Calculated properties

Q: What does hybrid DFT (HSE06) give for Al3In3Ga2P2As6 (Pm, No. 6) (remark: doubtful: it includes the strain energy of another functional's geometry)?
A: The energy of mixing from In3GaPAs3 and Al3GaPAs3 in the Pm structure is 8.181 meV/atom.